Calculated properties

crystal & space group & case & functional & remark & result & observed \\
\hline
Co & Fm-3m & (111) surface, 4.0 Å film & MEAM (force field) & - & surface energy 1.9 J/m2 & Co (Fm-3m): mean surface energy 1.95 J/m² (solid at melting point) \\
FeSeS & P21/c & - & GGA-PBEsol & - & calculated smallest direct gap 0.870 eV & - \\
Ag1 B1 Se2 & - & boron-site gallium (Ga$_{\mathrm{B}}$) in a sheet, 1/8 substitution & HISS & doubtful & electron affinity 3.5 eV & - \\
Co1 Cu1 Ti1 & P4/nmm & copper-site palladium (Pd$_{\mathrm{Cu}}$), 1/8 substitution & r²SCAN & - & density of states within about 0.4 eV of the Fermi level 0.494 states/eV per atom; spin polarisation near the Fermi level -20.26 %; net spin moment of the cell 7.163 μB; largest spin moment on one atom 1.540 μB & - \\